Computed values

1. Sr2Al2O5 [Ima2, #46], compare: mixture: DFT-LDA LDA equilibrium volume 11.94 Å³ per atom, E_form calculated within the LDA -3.319 eV per atom
2. Na3VO4 [Pnma, #62], compare: structure: DFT-LDA LDA equilibrium volume 11.72 Å³ per atom, E_form calculated within the LDA -2.354 eV per atom [measured: Na3VO4 (phase not stated): formation enthalpy = -420 kcal/mol (298 K)]
3. W2CO2 [P63/mmc], compare: mixture: DFT-LDA LDA equilibrium volume 10.81 Å³ per atom, E_form calculated within the LDA -1.462 eV per atom
4. Pt2In3 [P-3m1, #164], compare: mixture: DFT-LDA LDA equilibrium volume 19.30 Å³ per atom, E_form calculated within the LDA -0.505 eV per atom